DFT results

interface-adjacent In vacancy in the Al$_{2}$O$_{3}$/In$_{0.5}$Ga$_{0.5}$As(001) heterostructure with a cation-terminated In$_{0.5}$Ga$_{0.5}$As surface, 3.3 Å into the In0.5Ga0.5As from interface 2, the lower cation-terminated (001) face of In0.5Ga0.5As against Al2O3, at a site bonded to 4 As by HISS (remark: one site in one model; a metastable level in HSE06; the defect moves or rebonds away from this site; includes a wider rearrangement of the stack; the same calculation in HSE06 missed its lab check) => transition level above valence band of In0.5Ga0.5As (+1/0) 0.55 eV